Simulation summary

At the LDA level, the (010) face of Cd₅S₃SeTe (Imm2, #44) (8.5 Å thick film) shows a theoretical lowest direct band-gap energy E_dir of 0.993 eV.
At the PBEsol level, Ca6MoWO12 (R-3) shows a V/N of 13.7 Å³ per atom.